formula  case  method  atomic spin population (Voronoi partitioning) [electrons]  net s-electron spin within the atom's projector augmented-wave sphere [electrons]  p-orbital spin population in the atom's PAW sphere [electrons]  d-orbital spin population in the atom's PAW sphere [electrons]
Si-I  Al at a substitutional site complexed with Ga at a substitutional site, charge -1, spin 1/2, about C3v symmetry, nucleus: Si with 4 Si at 2.35 to 2.36 Å, 6.09 Å from the atom with the most spin, mean of 3 alike  HSE  0.024  0.002  0.010  0.001